{"compound": "Ho₃O₃Sb", "space_group": "C2/m", "method": "r²SCAN", "number of electrons in occupied 2p states per O atom": 4.9, "centre of gravity of the occupied O 2p states with respect to the top of the valence band [eV]": -5.71}
{"compound": "Ba2GaAsO", "space_group": "P21/m", "method": "r²SCAN+rVV10", "number of electrons in occupied 5p states per Ba atom": 5.9, "centre of gravity of the occupied Ba 5p states with respect to the top of the valence band [eV]": -13.54, "number of electrons in occupied 4s states per Ga atom": 1.4, "centre of gravity of the occupied Ga 4s states with respect to the top of the valence band [eV]": -5.16, "number of electrons in occupied 4p states per Ga atom": 1.7, "centre of gravity of the occupied Ga 4p states with respect to the top of the valence band [eV]": -2.56}